DFT results

* orthorhombic Ba2MgInAl6 (C222, orthorhombic): PET-OMat-S (machine-learned potential) ΔHf -0.23 eV per atom
* Ga4Al3P4As3 (R3m): r2SCAN+rVV10+SOC (remark: doubtful: it includes the strain energy of another functional's geometry) ΔHf -0.55 eV per atom
* fluorite-type GeO2: HSE ΔHf -0.90 eV per atom [measured: GeO2 (phase not stated): formation enthalpy = -580 kJ/mol (298 K)]
* Hf4PtCu (P4/mmm): TM ΔHf -0.42 eV per atom
* monoclinic ordered CaHf0.5Zr0.5Sb0.5P1.5 (Pm, monoclinic), 1 GPa: GGA-PBEsol softest optical mode frequency at q = 0 (negative if unstable) 84.21 1/cm
* CaZr2SeO8 (Cmmm), on the lattice of CaZr2TeO8: MACE-MPA-0 (machine-learned potential) (remark: without LO-TO splitting) highest-frequency Γ mode without LO–TO splitting 670 1/cm
* La3Zn2Si (Cmmm): GGA-PBEsol electrical resistivity at 300 K 104.9 uOhm cm
* trigonal KGaO2 (P-3m1, trigonal): GGA-PBEsol (remark: doubtful) hole effective mass mh* harmonically averaged over directions 1.301 m_0
* orthorhombic ScAgGaSn (Pmmm, orthorhombic): HSE transverse sound velocity vt of the polycrystalline aggregate 2.302 km s⁻¹, Debye temperature derived from elastic moduli 283.6 K
* cubic BaGaH5 (F-43m, cubic): HSE calculated Eg 3.61 eV
* rhombohedral ordered Hg0.5Zn0.5S0.25Se0.75 (R3m, rhombohedral): HISS+SOC calculated Eg 0.85 eV
* monoclinic SiP (C2/m, monoclinic): r2SCAN+D3(BJ) shortest bond length from P to its first coordination sphere 2.254 Å, longest P–X distance (X = first-shell neighbor) 2.290 Å
* tetragonal TaTiMoRh (P4mm, tetragonal): GGA-PBEsol ρ0λ within the basal plane 14.91 10⁻¹⁶ Ω m², product of resistivity and electron mean free path along the c direction 32.57 10⁻¹⁶ Ω m², Poisson's ratio (Voigt–Reuss–Hill average) 0.354, vL (polycrystal) 5.269 km s⁻¹, transverse sound velocity vt of the polycrystalline aggregate 2.507 km s⁻¹, Debye temperature derived from elastic moduli 337.2 K
* hexagonal ordered Mo0.5W0.5Rh3 (P-6m2, hexagonal): rSCAN (remark: doubtful: it includes the strain energy of another functional's geometry) energy of mixing ΔE_mix (reference states: WRh3 and MoRh3, both in space group P63/mmc) -0.650 meV atom⁻¹
* rhombohedral ordered In0.5Ga0.25Al0.25As (R3m, rhombohedral): WC (remark: doubtful: the gap is so narrow that the bands may be crossed or inverted) calculated Eg 0.06 eV
* hexagonal Hf2Ti2Al3 (P6/mmm, hexagonal): GGA-PBEsol DOS within ~0.2 eV of EF 0.542 states/eV per atom, Hill shear modulus 87.07 GPa, VRH Young's modulus 209.7 GPa, elastic tensor component C11 267.2 GPa, elastic tensor component C12 45.41 GPa, elastic tensor component C13 54.94 GPa